DFT results

the reaction SiH3F* → SiH2F* + H* on Si-terminated NbSi2(10-12)
functional: rev-vdW-DF2
Si-H distance in the transition state (breaking bond): 1.99 Å
magnitude of the transition state's imaginary frequency (rigid slab): 531 cm-1
net Bader charge on the adsorbate in the transition state: -0.65 e
zero-point correction to the forward barrier: -0.06 eV

isolated slab with 2 metal-atom layers built from bulk non-polar Pbcn HfO₂ in the (100) orientation, indices defined for lattice constants 4.9, 5.7, 5.2 Å, nothing adsorbed
functional: one-shot HSE06 on r²SCAN+rVV10 orbitals and geometries
remark: not checked against measurements; the film left that phase as it relaxed, and what it became depends on the search; the k-mesh can miss a band edge
ionisation energy (mean of both faces): 7.36 eV
electron affinity (mean of both faces): 1.78 eV
calculated band gap (counting any surface states): 5.59 eV

a stack of WS2, MoS2 and WS2 (bottom to top) in AbA CaC AcA stacking, sites lettered from the bottom, anions in capitals, strained to a common lattice
functional: r²SCAN+rVV10
remark: not checked against measurements
spacing between the facing atomic planes of layers 1 and 2 (from the bottom): 3.118 Å
spacing between the facing atomic planes of layers 2 and 3 (from the bottom): 3.129 Å

clean Mo(110) surface, reaction MoO2Cl2 → MoO2Cl* + Cl* at a full inhibitor layer of 1-hexyne (bound by BuCCH → C6H9* + ½ H2; 5.9 per nm²), 1.54 nm² of surface per supercell
functional: rev-vdW-DF2//r²SCAN+rVV10
remark: not checked against measurements; the inhibitors move aside, over an unknown barrier; the top may be a constrained point on the way into the layer
transition-state energy (relative to the separated reactants): 2.03 eV

silicon (100) surface in the 2×1 reconstruction with one chlorine atom at each end of every dimer, etch step (*Si)2(*SiCl)Si• + COF2(g) → (*Si)2(*SiCl)SiF + COF(g) (the dangling bond taking F from COF2), simulation box with 1.18 nm² in-plane area
functional: transition-state theory on r²SCAN+rVV10
remark: this method missed its lab check on barriers; semilocal DFT tends to lower or remove radicals' barriers
log10 of the rate of crossing the barrier in s⁻¹ (from the gas at 1 Torr, per free site, 250 °C): -5.6
log10 of the rate of crossing the barrier in s⁻¹ (from the gas at 1 Torr, per free site, 600 °C): -1.8

normal spinel magnesium aluminate, interstitial B atom (Bᵢ)
functional: HSE06 hybrid DFT
distance from the B atom to its nearest neighbour, O (charge +3): 1.36 Å
distance from the B atom to its nearest neighbour, O (charge +1): 1.22 Å
distance from the B atom to its nearest neighbour, O (charge 0): 1.31 Å
distance from the B atom to its nearest neighbour, O (charge -1): 1.39 Å
distance from the B atom to its nearest neighbour, O (charge -2): 1.47 Å
distance from the B atom to its nearest neighbour, O (charge -3): 1.58 Å

RuAl(110) + 8.0 I/nm² (adsorbed on the bare surface), reaction HI(g) → I(surface) + 1/2 H2(g), periodic surface cell, 1.00 nm² in area
functional: RPBE//r²SCAN+rVV10
remark: r2SCAN+rVV10 missed its lab check; r2SCAN+rVV10's magnetism here may be an artefact
mean reaction energy (from zero up to this coverage): -0.96 eV

a-InGaZnO₄, O atom (bonded to 1 In, 1 Ga and 1 Zn; 3.43 Å from the defect) at an O vacancy (charge 0; the missing O was bonded to 2 In and 1 Ga; nearest metals In at 1.9 Å, In at 1.9 Å, Ga at 3.0 Å, In at 3.1 Å and Ga at 3.5 Å)
functional: LAK on r²SCAN geometries
remark: such values missed their lab check; a learned potential made the glass
quadrupole coupling C_Q of ¹⁷O: -4.57 MHz

cod adsorbed on Pt(111), cod: 1,5-cyclooctadiene
functional: optB88-vdW//rev-vdW-DF2
remark: the same calculation in rev-vdW-DF2 missed its lab check
adsorption energy (negative if bound): -2.14 eV
formation energy (against CH4(g) and H2(g)): 5.98 eV

alpha-Si3N4 in P31c, Be on Si's site, on the 6c site with 4 N neighbours at a mean 1.73 Å, with the pure elements as reservoirs
functional: r²SCAN with HSE06 band edges
remark: not checked against measurements
formation energy with Fermi level in mid gap: 0.79 eV
most stable charge with Fermi level in mid gap: -2 e

wurtzite zinc oxide in #186, vacancy–H defect pair (V_Zn–Hᵢ), charge 0, spin 1/2, about C1 symmetry, nucleus: Zn with 4 O at 1.94 to 2.00 Å, 2.0 Å from the atom with the most spin, the lower in isotropic coupling's size of 2 such
functional: PBEsol on HSE06 geometries
quadrupole coupling eQVzz/h of ⁶⁷Zn: 11.7 MHz
net spin on the atom (in its Voronoi cell): 0.012 electrons

atomic F adsorbed on Mo/Si-terminated tetragonal MoSi2(110)
functional: RPBE//rev-vdW-DF2
remark: the same calculation in rev-vdW-DF2 missed its lab check on binding energies
harmonic free energy of adsorption at 10 Pa (200 °C): -3.48 eV
harmonic free energy of adsorption at 10 Pa (300 °C): -3.28 eV
harmonic free energy of adsorption at 10 Pa (400 °C): -3.07 eV

bare Co(0001), ordered monolayer of the carboxylic acid C3H6O2 (R-COOH → RCOO* + ½ H2, R = ethyl), 3.81 molecules per nm², 1 per cell
functional: BEEF-vdW on rev-vdW-DF2 geometries
remark: this kind of calculation missed its lab check; such changes were mostly too negative
change in work function on coating: -1.26 eV

amorphous In-Ga-O with In:Ga = 1:5, Ga atom (neighbours O at 1.85, 1.88 and 1.90 Å; nearest metal Ga at 3.18 Å; 2.13 Å from the defect) with the most spin in its sphere at interstitial H (charge 0; as a hydroxyl; nearest metals Ga at 2.1 Å, Ga at 2.4 Å, In at 2.7 Å, Ga at 2.7 Å and Ga at 3.3 Å)
functional: LAK on r²SCAN geometries
remark: a learned potential made the glass; this form is never the stable one in HSE06
net s spin on the atom (in its PAW sphere): 0.151 electrons
net p spin on the atom (in its PAW sphere): 0.120 electrons
net d spin on the atom (in its PAW sphere): 0.008 electrons

ZrBi in Cmcm, r2SCAN structure, axes a < b < c
functional: GGA-PBEsol
ballistic conductance per area (across the (001) plane): 0.276 ×10¹⁵ S/m²
ballistic conductance per area (across the (100) plane): 0.243 ×10¹⁵ S/m²
ballistic conductance per area (across the (010) plane): 0.217 ×10¹⁵ S/m²
ballistic conductance per area (across the (110) plane): 0.239 ×10¹⁵ S/m²
ballistic conductance per area (across the (101) plane): 0.248 ×10¹⁵ S/m²
ballistic conductance per area (across the (011) plane): 0.244 ×10¹⁵ S/m²

amorphous In-Ga-O with In:Ga = 1:1, O atom (bonded to 2 In and 1 Ga; 3.03 Å from the defect) at interstitial H (charge -1; as H on metal; nearest metals Ga at 1.7 Å, In at 2.0 Å, Ga at 2.7 Å, In at 3.3 Å and In at 3.3 Å)
functional: r2SCAN meta-GGA
remark: such values missed their lab check; a learned potential made the glass; usually not the lowest form at this charge
quadrupole coupling C_Q of ¹⁷O: 5.57 MHz
field-gradient asymmetry η: 0.31

α-cristobalite SiO2(101) with 4.9 single silanols per nm², O atom (in C3H11HfO6Ti; bonded to H and Hf; one of 2 alike) of the adsorbed product of the step Hf-O-H* + Ti(OMe)4 → Hf-O-Ti(OMe)3* + MeOH (earlier: HfCl4 binds at O-H and loses Cl as HCl, then H2O replaces the grafted group's Cl with OH, releasing HCl (three times)), coverage 0.61 per nm²
functional: PBEsol ΔSCF on r²SCAN+rVV10 geometries
remark: its lab check passed, but had no case like this; the product may have lower forms
core-level O 1s binding energy (from the vacuum level of the adsorbate-free surface, calibrated to one measured line): 537.44 eV
core-level O 1s binding-energy shift (relative to the substrate's own line): -0.50 eV

isolated neutral Ga–Ir atom pair, lowest-lying state found, rV(r)/(Z_1Z_2) in atomic units
functional: scalar-relativistic r²SCAN
remark: not checked against measurements
screening function (0.8 Å apart): 0.0110
screening function (0.9 Å apart): 0.00748

dication [Sc(HO₂)(H₂O)₅]²⁺ in water, distorted pentagonal bipyramidal, singlet, ligand bound by 1 O and 1 OH, protonated at coordinated O; ligand, in any protonation state: peroxide
functional: ωB97M-V/SMD//B3LYP-D4 with no outer waters
Wiberg bond order from Sc to the ligand's O: 0.63
Wiberg bond order from Sc to the ligand's OH: 0.30
lowest Wiberg bond order from Sc to water: 0.30
highest Wiberg bond order from Sc to water: 0.36

solid Al2(C6H12NO)2(Me)4 (C6H12NO has SMILES CC([O-])=NC(C)(C)C), molecular crystal, space group C2
functional: r²SCAN-D4//rev-vdW-DF2
remark: the same calculation in rev-vdW-DF2 missed its lab check on differences between like compounds; melting and decomposition are ignored; this method overstates metal-organics' vapor pressures, on average over tenfold
log10 of the vapor pressure in Pa (25 °C): 0.4
log10 of the vapor pressure in Pa (75 °C): 2.8
log10 of the vapor pressure in Pa (125 °C): 4.5
sublimation temperature at a vapor pressure of 1 Torr: 333 K

4-formula-unit SrTiO₃ perovskite supercell with 1 Ba substituted for Sr, (001) film at +1% biaxial strain, space group Pmm2, pseudocubic axes a ≤ b
functional: r²SCAN+rVV10
remark: this method missed its lab check; for one orientation of the dopants; the cell is polar, so this may be a frozen ferroelectric's response; r2SCAN+rVV10 missed a lab check of how strain shifts anatase's soft mode; omits the quantum motion that keeps real SrTiO3 non-polar
soft-mode frequency along a: 119 cm-1
soft-mode frequency along b: 119 cm-1
soft-mode frequency along c: 99 cm-1
soft-mode share of the ionic permittivity along a: 0.19
soft-mode share of the ionic permittivity along b: 0.19
soft-mode share of the ionic permittivity along c: 0.56

gas-phase reaction Pd(CO)2 → Pd(CO) + CO
functional: a collision-limit estimate on r²SCAN-D4//PBE0-D3(BJ)
remark: not checked against measurements
log10 of an upper bound on the high-pressure rate constant in s⁻¹ (200 °C): -1.2
log10 of an upper bound on the high-pressure rate constant in s⁻¹ (300 °C): 2.0
log10 of an upper bound on the high-pressure rate constant in s⁻¹ (400 °C): 4.1

clean W(110) surface, C atom (bonded to H, O and C, and to 2 W of the surface) of intact adsorbed MeCHO, coverage 0.88 × 10¹⁴ cm⁻²
functional: r²SCAN ΔSCF on r²SCAN+rVV10 geometries
remark: its lab check passed, but had no case like this
core-level C 1s binding energy (from the Fermi level, calibrated to one measured line): 285.69 eV

Ir in Fm-3m, B migration by the interstitial mechanism
functional: r²SCAN+rVV10 on rescaled r²SCAN geometries
remark: the same calculation in r2SCAN missed its lab check on diffusivities
migration barrier for diffusion in three dimensions (without zero-point energy): 2.41 eV
migration barrier for diffusion in three dimensions (with zero-point energy from r2SCAN): 2.38 eV